DFT results

We ran RPBE//rev-vdW-DF2 on the CH3C(CH)OH + O → CH3C(C)OH + OH reaction with all species adsorbed on Ru(0001) (remark: not checked against measurements) and found that its reaction energy relative to isolated adsorbed species, without coadsorbate interactions is 0.03 eV. We ran rev-vdW-DF2 on the reaction Mo(PhEt)2* + O* → Mo(cyclo[C(CHCH3)CHCHCHCHCH])(PhEt)* + OH* on Mo(321) (PhEt: ethylbenzene) (remark: this method puts whole depositions too far uphill; close to its periodic image, so may depend on the cell's size) and found that its reaction energy relative to isolated adsorbed species, without coadsorbate interactions is 0.02 eV.